First-principles data

InHf<sub>2</sub>SbTe<sub>2</sub> (P-4m2) by r²SCAN+rVV10 -> magnetic moment 0.00 μB/atom
K<sub>2</sub>Tl<sub>2</sub>SiTe<sub>4</sub> (C2/c) by r2SCAN meta-GGA -> magnetic moment 0.00 μB/atom
Li<sub>7</sub>Mg<sub>4</sub>N<sub>5</sub> (R-3m) by r2SCAN meta-GGA -> magnetic moment 0.00 μB/atom
LaB6 (Pm-3m) by r2SCAN meta-GGA -> magnetic moment 0.00 μB/atom
AuCu3-type LuPd<sub>3</sub> by r2SCAN meta-GGA -> magnetic moment 0.00 μB/atom
Ba<sub>3</sub>Pb<sub>5</sub>S<sub>8</sub> (P1) by r²SCAN+rVV10 -> magnetic moment 0.00 μB/atom
La2RhIn (Fm-3m) by r²SCAN+rVV10 -> magnetic moment 0.00 μB/atom
V<sub>3</sub>OBr<sub>6</sub> (C2/m) by r²SCAN+rVV10 -> magnetic moment 0.00 μB/atom
BeCN<sub>2</sub> (Fmm2) by r2SCAN meta-GGA -> magnetic moment 0.00 μB/atom
SrB2S4 (R3c) by r2SCAN meta-GGA -> magnetic moment 0.00 μB/atom
Li2TeO3 (P21/c) by r²SCAN+rVV10 -> magnetic moment 0.00 μB/atom
wulfenite (lead molybdate) (I4<sub>1</sub>/a) by HSE06 hybrid DFT -> magnetic moment 0.00 μB/atom
CsLaHg<sub>2</sub>Cd<sub>2</sub> (P-6m2) by r2SCAN meta-GGA -> magnetic moment 0.00 μB/atom
BaSbSe<sub>2</sub>I (Cmcm) by GGA-PBE -> magnetic moment 0.00 μB/atom
TiGeTe<sub>4</sub> (Cmc2<sub>1</sub>) by r²SCAN+D4 -> magnetic moment 0.00 μB/atom
CsZnBr<sub>3</sub> (R3m) by r2SCAN meta-GGA -> magnetic moment 0.00 μB/atom
lithium disilicate (Li<sub>2</sub>Si<sub>2</sub>O<sub>5</sub>) (Pbcn) by r2SCAN meta-GGA -> magnetic moment 0.00 μB/atom
Th<sub>2</sub>AgSb<sub>3</sub> (P-4m2) by GGA-PBEsol -> magnetic moment 0.00 μB/atom
Ga<sub>2</sub>GeTe (I-42d) by r²SCAN+rVV10 -> magnetic moment 0.00 μB/atom
Rb<sub>2</sub>Sr(SeO<sub>3</sub>)<sub>2</sub> (R-3m) by r2SCAN meta-GGA -> magnetic moment 0.00 μB/atom
Mg<sub>3</sub>In (Cmmm) by r2SCAN meta-GGA -> magnetic moment 0.00 μB/atom
Rb<sub>2</sub>Pd<sub>2</sub>TlBi (Pm) by GGA-PBEsol -> magnetic moment 0.00 μB/atom
La<sub>3</sub>Sb (Pm-3m) by r2SCAN meta-GGA -> magnetic moment 0.00 μB/atom
Mg<sub>2</sub>PdPt<sub>4</sub>Zn<sub>3</sub> (Pmmm) by r2SCAN meta-GGA -> magnetic moment 0.00 μB/atom
K<sub>2</sub>CuAuI<sub>4</sub> (Fmm2) by r²SCAN+rVV10 -> magnetic moment 0.00 μB/atom
calcium hexafluorozirconate (CaZrF<sub>6</sub>) (P4<sub>2</sub>/m) by r2SCAN meta-GGA -> magnetic moment 0.00 μB/atom
CaCl2 (Pca21) by r²SCAN+rVV10 -> magnetic moment 0.00 μB/atom
lithium metaborate (LiBO<sub>2</sub>) (Pca2<sub>1</sub>) by r2SCAN meta-GGA -> magnetic moment 0.00 μB/atom
GeO(SO4) (C2/c) by r²SCAN+D4 -> magnetic moment 0.00 μB/atom
Rb<sub>2</sub>Au<sub>2</sub>Cd (Immm) by r2SCAN meta-GGA -> magnetic moment 0.00 μB/atom
InC2N3 (Ama2) by optB86b-vdW -> magnetic moment 0.00 μB/atom
Ag(NH<sub>3</sub>)Br (P2<sub>1</sub>/m) by r²SCAN+D4 -> magnetic moment 0.00 μB/atom